PBEsol+SOC predicts that Ag6ZnGa [P-6m2] (at 3 GPa) (remark: doubtful: the k-mesh, or the interpolation on it, may be too coarse) has a mean density of states in a window of roughly ±0.2 eV centred on EF of 0.287 states/eV per atom.
BEEF-vdW predicts that cubic Rb2TaBr6 [No. 225] has a formation energy per atom of -1.5 eV/atom.
r2SCAN predicts that tetragonal ZnIn2Se4 [No. 111] has a formation energy per atom of -0.8 eV/atom.
PBEsol gives TiNi2Pt [P4/mmm] (-1.5% biaxial strain in the (001) plane) a calculated bandgap of 0.0 eV.